transition-state theory on r2SCAN+rVV10 gives the reaction O-[C3H9Si]* + Ta(NtBu)(NMe2)3 → O-Ta(NtBu)(NMe2)2* + [C3H9Si]NMe2 (Ta(NtBu)(NMe2)3 = (tert-butylimido)tris(dimethylamido)tantalum) at a full inhibitor layer of (dimethylamino)trimethylsilane (bound by SiMe3(NMe2) + H* → SiC3H9* + C2H7N; 2.8 per nm²), less one molecule per cell, on a-SiO$_{2}$ slab with 4.1 surface OH per nm² (A = 1.45 nm², P = 10 Pa) (remark: not checked against measurements; from a constrained structure, not a true saddle; one patch of a glass that a learned potential made; the slab has a lower form; the true top may be higher; with estimated vibrations) a log10 of the prefactor of the reaction from the adsorbed state in s⁻¹ (250 °C) of 12.2.
transition-state theory on rev-vdW-DF2//r2SCAN+rVV10 gives the reaction Mo(CO)6 → Mo(CO)5* + CO* at a full inhibitor layer of aniline (bound by aniline → C6H6N* + ½ H2; 2.7 per nm²), less one molecule per cell, on bare W(110) surface (A = 1.48 nm², P = 10 Pa) (remark: not checked against measurements; an upper limit; other bonds change too; with estimated vibrations) a log10 of the net rate per site in s⁻¹, ignoring competing reactions (150 °C) of 4.2, a log10 of the net rate per site in s⁻¹, ignoring competing reactions (250 °C) of 4.2 and a log10 of the net rate per site in s⁻¹, ignoring competing reactions (350 °C) of 4.1.
r2SCAN+rVV10 gives the reaction O-H* + Hf(NMe2)4 → O-Hf(NMe2)3* + HNMe2 (Hf(NMe2)4 = tetrakis(dimethylamido)hafnium) at a full inhibitor layer of butylphosphonic acid (bound by BuPO3H2 → PC4H10O3* + H*; 2.8 per nm²) on OH-terminated wz-CoO(0001), 5.7 bridge-bonded OH per nm², a model for cobalt's native oxide (A = 1.40 nm² per cell) (remark: a surface atom is drawn up, over an unknown barrier; an unconfirmed saddle; other bonds change too) a reacting H-N distance at the transition state of 1.41 Å, a reacting Hf-O distance at the transition state of 2.21 Å, a reacting O-H distance at the transition state of 1.13 Å and a reacting Hf-N distance at the transition state of 2.24 Å.
transition-state theory on HSE06-D3(BJ)//r2SCAN+rVV10 gives HfCl4 adsorbed on a full inhibitor layer of butyl(dimethylamino)dimethylsilane (bound by SiMe2(nBu)(NMe2) + H* → SiC6H15* + C2H7N; 2.5 per nm²) on a-HfO$_{2}$ slab with 6.7 surface OH per nm² (A = 1.19 nm², P = 10 Pa) (remark: not checked against measurements; one patch of a glass that a learned potential made; with estimated vibrations) a log10 of the equilibrium fractional coverage by the intact molecule, ignoring reactions (250 °C) of -7.3.
optB88-vdW//r2SCAN+rVV10 predicts that the reaction Hf(NMe2)4 → C8H23HfN4* + H* (by C-H scission; Hf(NMe2)4 = tetrakis(dimethylamido)hafnium) at a full inhibitor layer of p-toluidine (bound by toluidine → C7H8N* + ½ H2; 1.9 per nm²) on bare Ru(0001) surface (A = 1.57 nm² per cell) (remark: not checked against measurements; an unconfirmed saddle) has a transition-state energy (relative to the separated reactants) of 0.61 eV, an activation barrier (from the adsorbed state) of 1.62 eV and a shift of the transition-state energy by the inhibitor (inhibited less uninhibited surface, each at its best site) of 3.33 eV.
transition-state theory on r2SCAN+rVV10 predicts that the reaction HfCl4 → HfCl3* + Cl* at a full inhibitor layer of 1,2-ethanedithiol (bound by ethanedithiol → C2H5S2* + ½ H2; 6.1 per nm²), less one molecule per cell, on bare Cu(111) surface (A = 1.48 nm², P = 10 Pa) (remark: not checked against measurements; a surface atom is drawn up, over an unknown barrier; an unconfirmed saddle; the reference layer relaxed to a lower form; with estimated vibrations) has a log10 of the prefactor of the reaction from the adsorbed state in s⁻¹ (250 °C) of 13.1 and a log10 of the rate constant of the reaction from the adsorbed state in s⁻¹ (250 °C) of -6.4.
r2SCAN+rVV10 predicts that the reaction MoCl5 → MoCl4* + Cl* (opening one of the surface's Si-Si bonds) on Si(100)-(2×1), with one Cl on each dimer atom (1.18 nm² cell) (remark: not checked against measurements; the path runs on past a lower product) has a reaction energy (from the separated reactants to the adsorbed products) of 0.84 eV.
transition-state theory on r2SCAN+rVV10 gives MoO2Cl2 adsorbed on a full inhibitor layer of iodoethane (bound by EtI → C2H5* + I*; 2.6 per nm²) on bare Mo(110) surface (A = 1.54 nm² per cell) (remark: not checked against measurements; the inhibitors move aside, over an unknown barrier; with estimated vibrations) a Arrhenius activation energy of molecular desorption (400 °C) of 2.65 eV, a log10 of the prefactor of molecular desorption in s⁻¹ (400 °C) of 18.2, a log10 of the rate constant of molecular desorption in s⁻¹ (250 °C) of -7.4, a log10 of the rate constant of molecular desorption in s⁻¹ (400 °C) of -1.7 and a log10 of the rate constant of molecular desorption in s⁻¹ (550 °C) of 1.9.
transition-state theory on r2SCAN+rVV10 predicts that the reaction C6H5S* + H2 → PhSH + H* at a full inhibitor layer of benzenethiol (bound by PhSH → C6H5S* + ½ H2; 2.8 per nm²) on clean TiN(100) (A = 1.78 nm², P = 10 Pa) (remark: this method missed its lab check on layers' densities and losses; other bonds change too) has a Arrhenius activation energy of desorption of the gaseous product (250 °C) of 1.46 eV, a log10 of the prefactor of desorption of the gaseous product in s⁻¹ (250 °C) of 18.0 and a log10 of the rate constant of desorption of the gaseous product in s⁻¹ (250 °C) of 4.0.
r2SCAN+rVV10 predicts that the reaction Ru(EtCp)2 → C14H17Ru* + H* (by C-H scission, and then H2O leaves to the gas; Ru(EtCp)2 = bis(ethylcyclopentadienyl)ruthenium) at a full inhibitor layer of pyridine (bound by pyridine → pyridine*; 1.9 per nm²), less one molecule per cell, on non-crystalline RuO$_{2}$ skin on Ru(0001) carrying 3.8 OH groups per nm² (native oxide of ruthenium, modelled) (A = 1.57 nm² per cell) (remark: an unconfirmed saddle; one patch of a glass that a learned potential made) has a Bader charge of the reacting Ru atom at the transition state of 1.38 e, a Bader charge of the reacting O atom at the transition state of -1.09 e, a Bader charge of the reacting C atom at the transition state of -0.40 e and a Bader charge of the reacting H atom at the transition state of 0.41 e.
transition-state theory on r2SCAN+rVV10 gives the reaction C4H7O* + H2O → butanal + OH* at a full inhibitor layer of butanal (bound by butanal → C4H7O* + ½ H2; 5.4 per nm²) on bare Pt(111) surface (A = 1.67 nm², P = 10 Pa) (remark: this method missed its lab check on layers' densities and losses; other bonds change too; the loss may only thin the layer) a log10 of the net rate per site in s⁻¹, ignoring competing reactions (150 °C) of -15.3, a log10 of the net rate per site in s⁻¹, ignoring competing reactions (250 °C) of -12.1, a log10 of the net rate per site in s⁻¹, ignoring competing reactions (350 °C) of -10.1 and a log10 of the net rate per site in s⁻¹, ignoring competing reactions (450 °C) of -8.5.
transition-state theory on rev-vdW-DF2//r2SCAN+rVV10 predicts that the reaction Ru(tmm)(CO)3 → Ru(tmm)(CO)2* + CO (Ru(tmm)(CO)3 = tricarbonyl(trimethylenemethane)ruthenium) at a full inhibitor layer of (dimethylamino)trimethylsilane (bound by SiMe3(NMe2) + H* → SiC3H9* + C2H7N; 2.3 per nm²) on hydroxylated rutile SnO$_{2}$(110) (4.7 terminal and 4.7 bridging OH per nm²) (A = 1.29 nm², P = 10 Pa) (remark: not checked against measurements; from a constrained structure, not a true saddle; sensitive to the slab's thickness; with estimated vibrations) has a log10 of the rate constant of the reaction from the adsorbed state in s⁻¹ (250 °C) of -28.9.